## AgAuIn5Pd5 (Cm)
GGA-PBEsol results
density of states within about 0.4 eV of the Fermi level: 0.360 states/eV per atom

## GeMgO3 (P21/m), at 4 GPa
OFR2 results
hole mass (harmonic mean over directions): 3.892 m_e